MgKSb (P63/mmc) | DFT-r2SCAN | formation energy: -0.62 eV/atom
TiHfS4 (P2/m) | PET-OMAD-S+D3(BJ) (machine-learned potential) | formation energy: -1.57 eV/atom
Cu3Ag2Ni (P2/m) | TM (remark: doubtful: the cell isn't fully relaxed) | formation energy: 0.14 eV/atom
Mg2CdS2O (Cm) | DFT-HSE06 (remark: doubtful: it includes the strain energy of another functional's geometry) | formation energy: -1.50 eV/atom
Ga4InSb5 (Imm2) | r2SCAN+D3(BJ) (remark: doubtful: it includes the strain energy of another functional's geometry) | formation energy: -0.20 eV/atom
Zn4OS3 (P-43m) | DFT (LDA) (remark: doubtful: it includes the strain energy of another functional's geometry) | formation energy: -1.02 eV/atom
InZnTiHf (P4mm) | PET-OMAD-S (machine-learned potential) | formation energy: -0.21 eV/atom
Cu2Ag2Sr3P4 (P-3m1) | DFT-r2SCAN | formation energy: -0.69 eV/atom
ZrCu2In (Pmmm) | DFT-r2SCAN | formation energy: -0.09 eV/atom
Sc2As (P4/nmm) | optB86b-vdW | formation energy: -1.03 eV/atom
Zn2K3RbSe4 (Cm) | DFT-HSE06 (remark: doubtful: it includes the strain energy of another functional's geometry) | formation energy: -1.17 eV/atom
SrH2PbO2Br2 (Cm) | PBEsol+D3(BJ) | formation energy: -1.71 eV/atom
Hf2N2Se (P63/mmc) | r2SCAN+rVV10 (remark: doubtful: it includes the strain energy of another functional's geometry) | formation energy: -2.02 eV/atom
HfMoS3Te (P3m1) | MS2 (remark: doubtful: it includes the strain energy of another functional's geometry) | formation energy: -0.87 eV/atom
Zn5S2SeTe2 (C2/m) | DFT-HSE06 | formation energy: -0.46 eV/atom
TaLaN2S (P4mm) | SCAN+rVV10 | formation energy: -1.74 eV/atom
HfCdO3 (Cmcm) | r2SCAN+D3(BJ) | formation energy: -2.70 eV/atom
AuCuIn4 (P4/mmm) | PET-MAD-S 1.6 (machine-learned potential) | formation energy: -0.18 eV/atom
ZnAsS (Pmn21) | BEEF-vdW (remark: doubtful: it relaxed to a cell whose proportions differ from the given one's by over 8%) | formation energy: -0.19 eV/atom
ZnLiNaSeS (Cm) | DFT-PBEsol | formation energy: -1.03 eV/atom
AgScSSe (R-3m) | DFT-r2SCAN | formation energy: -1.27 eV/atom
In2AuAgS4 (I-4) | r2SCAN+SOC | formation energy: -0.50 eV/atom
Ga3Ru4Mn (R-3m) | SCAN+rVV10 (remark: not the ground state; doubtful: it includes the strain energy of another functional's geometry) | formation energy: -0.33 eV/atom
PdLiIn2 (Fm-3m) | DFT (LDA) | formation energy: -0.52 eV/atom